{"formula": "B_Zr in ZrSi2(021) (Si-terminated, site depth 1.1 Å)", "case": "axes c < a < b, B relaxes off the site", "xc": "rev-vdW-DF2", "remark": "metastable, as a structure with a displaced host atom lies over 1 eV lower", "nearest-neighbor B–Zr distance [angstrom]": 2.45}